Simulation summary

* ordered PbS0.25Se0.75 in No. 12: PET-MAD-S 1.6 (machine-learned potential) formation energy -0.69 eV/atom
* Mg3La4Ge in No. 123: HSE06 (remark: doubtful: it includes the strain energy of another functional's geometry) formation energy -0.34 eV/atom
* LaRuCo2 in No. 160: PBEsol formation energy 0.04 eV/atom
* AgSbGa2S5 in No. 156: r2SCAN+D3(BJ) (remark: doubtful: it includes the strain energy of another functional's geometry) formation energy -0.50 eV/atom
* WCo4Al in No. 164: MACE-MPA-0 (machine-learned potential) formation energy -0.09 eV/atom
* Sc8Hf2Zr in P-1: PBEsol (remark: doubtful: it relaxed to a cell whose proportions differ from the given one's by over 8%) formation energy 0.04 eV/atom
* Mg8LaAg4 in No. 139: PBEsol formation energy -0.21 eV/atom
* ZrIrCuAl in No. 216: WC (remark: doubtful: it includes the strain energy of another functional's geometry) formation energy -0.64 eV/atom
* Hf3Ir3Co3Al2In in Imm2: HSE06 formation energy -0.90 eV/atom
* Zr2GaC in R3m: HSE06 (remark: doubtful: it includes the strain energy of another functional's geometry) formation energy -0.85 eV/atom
* Zr3IrRh2Zn3 in No. 189: r2SCAN formation energy -0.67 eV/atom
* FePt3Ni2 in No. 2: MACE-MPA-0 (machine-learned potential) formation energy -0.12 eV/atom
* Hf2ZrC2N in P3m1: MACE-MPA-0 (machine-learned potential) formation energy -1.30 eV/atom
* CuSnSb2 in No. 122: r2SCAN formation energy 0.06 eV/atom
* MgAg2GeTe4 in No. 121: r2SCAN formation energy -0.32 eV/atom
* BaMgH4 in No. 63: HSE06 formation energy -0.46 eV/atom
* FeCo3Ni8 in P-31m: r2SCAN formation energy -0.03 eV/atom
* SnSi4C3Ge2 in Imm2, sheet, 1 layer: PET-OMat-S (machine-learned potential) (remark: doubtful: it includes the strain energy of another functional's geometry) formation energy 0.25 eV/atom
* SrLaAgSe3 in No. 11: r2SCAN formation energy -1.79 eV/atom
* Sc4BiTeS2 in Pmmm: PET-OMat-S (machine-learned potential) formation energy -1.18 eV/atom
* VRhSb in No. 216: r2SCAN formation energy -0.42 eV/atom
* In2Ga5P3Sb4 in No. 160: PBEsol formation energy -0.16 eV/atom
* TiGe2 in P6222: LDA (remark: doubtful: it includes the strain energy of another functional's geometry) formation energy -0.51 eV/atom
* Mg2Hg3Zn2Te7 in Cm: PET-OMAD-S (machine-learned potential) formation energy -0.40 eV/atom